DFT results

## Hf2Al5Ga in No. 21
DFT-r2SCAN results
mean interatomic distance between aluminum and its 12 nearest neighbouring atoms: 2.888 Å

## Ir21AlCd2 in No. 71
DFT-r2SCAN results
mean interatomic distance between aluminum and its 12 nearest neighbouring atoms: 2.682 Å

## Ti3Au3Zn3AlGa2 in No. 2
DFT-r2SCAN results
mean interatomic distance between aluminum and its 12 nearest neighbouring atoms: 2.802 Å

## Co5Al5Ga in No. 44
DFT-r2SCAN results
mean interatomic distance between aluminum and its 12 nearest neighbouring atoms: 2.599 Å